Calculated properties

formula & symmetry & case & functional & remark & result \\
\hline
LiZnCl3 & Cmc21 & sheet, 3 layers & DFT (LDA) & - & cleavage energy 0.19 J/m² \\
hexagonal Mg2PdGa3(10-10) surface & P63/mmc, No. 194 & 4.5 Å thin film & DFT-HSE06 & doubtful: it includes the strain energy of another functional's geometry & surface energy 0.83 J/m² \\
monoclinic pentamolybdenum trisilicide (Mo5Si3) & C2/c, No. 15 & Cu(Si) (next to 8 Mo and 2 Si), 1 of 12 replaced & r2SCAN+rVV10 & - & substitution energy 1.15 eV \\
trigonal Rb2NbF6 & P-3m1, No. 164 & O(F), 1 of 18 replaced & r2SCAN+rVV10 & doubtful: the cells may differ in a second way, such as a distortion that only some of them made, so their differences needn't come from the stated change & substitution energy -1.00 eV \\
Bi2Sb4SeTe8 & - & neutral Te-on-Bi antisite (next to 2 Se and 4 Te) in a sheet, 30-atom cell & SG4 & - & theoretical gap between filled and empty levels 0.000 eV \\
tetragonal Cu5Al4 & I4/mmm, No. 139 & - & PET-MAD-S 1.6 (machine-learned potential) & - & volume 13.0 Å³ per atom \\
tetragonal copper(II) oxide (CuO) & I4/m, No. 87 & (100)-oriented surface, 10.3 Å thin film & optPBE-vdW & doubtful: it includes the strain energy of another functional's geometry & surface energy 0.64 J/m² \\
hexagonal Hf2AsP(11-20) surface & P63/mmc, No. 194 & 5.5 Å thin film & DFT-PBEsol & - & mean distance to the nearest neighbour 2.493 Å; distance between the film's outermost nuclei 3.965 Å; shortest distance between two atoms 2.413 Å \\
hexagonal Hf2Zr2Al3 & P6/mmm, No. 191 & Nb(Zr), 1 of 12 replaced & r2SCAN+SOC & doubtful: it includes the strain energy of another functional's geometry & substitution energy 0.66 eV \\
Ba2Pt6GaAs & R-3m & (11-20) surface, 6.7 Å film & DFT-HSE06 & doubtful: it includes the strain energy of another functional's geometry & surface energy 0.93 J/m² \\
monoclinic Sr4Au5Ge3 & Cm, No. 8 & He(i)^0, 36-atom supercell, elemental reference states & DFT-r2SCAN & - & formation energy 1.03 eV \\
orthorhombic Ru2PtAl3 & Cmmm, No. 65 & - & DFT-PBEsol & - & density of states within about 0.2 eV of the Fermi level 0.283 states/eV per atom; shear modulus (Hill average) 122.7 GPa; Young's modulus (Hill average) 310.1 GPa; Poisson's ratio (Hill average) 0.263; longitudinal speed of sound in a polycrystal 6.218 km/s; transverse speed of sound in a polycrystal 3.524 km/s \\